First-principles data

AlH(CH3)2 adsorbed on Al-terminated γ-TiAl(110) precovered with 10.2 CH3 per nm², 1.37 nm² cell | rev-vdW-DF2 (remark: the surface itself rearranges; an adsorbed state may be short-lived; it may split as it lands; the layer has a lower arrangement that the search missed; may include a further rebuilding of the surface) | Al-C bond length within the adsorbate: 1.97 Å | Al-H bond length within the adsorbate: 1.61 Å